Calculated properties

rhombohedral AlInLiGeSb [R3m, rhombohedral]; r2SCAN+rVV10; volume 24 Å³ per atom
Ni2TiTe2 [P-3m1]; DFT-PBEsol; volume 20 Å³ per atom
orthorhombic BeGeN2 [Pmc21, orthorhombic]; DFT-HSE06; volume 9 Å³ per atom
KAg3Sn4Ge3Si3As12 [C2]; r2SCAN+rVV10; volume 24 Å³ per atom
germanane (GeH) [P-3m1, trigonal]; r2SCAN+rVV10; volume 17 Å³ per atom
Ca3Pd3Al [Cmcm]; DFT-r2SCAN; volume 22 Å³ per atom
tetragonal V5Nb3O20 [P4, tetragonal]; DFT-r2SCAN; volume 13 Å³ per atom
MgAl2SiN4 [I-42m]; DFT-r2SCAN; volume 10 Å³ per atom